rhombohedral LuFe2CrO6(0001) slab [R3] by DFT (r2SCAN) -> surface energy 1.31 J/m2
AlNb2N3 [P63/mmc], (20-21) surface by DFT (r2SCAN) -> surface energy 2.63 J/m2
rhombohedral ScTi4Co3Pd12(0001) slab [R3m] by DFT (r2SCAN) -> surface energy 1.58 J/m2
monoclinic Zr5P10O28F14(0 0 1) slab [C2/m] by r2SCAN+rVV10 (remark: perhaps lowered by a distortion) -> surface energy 0.13 J/m2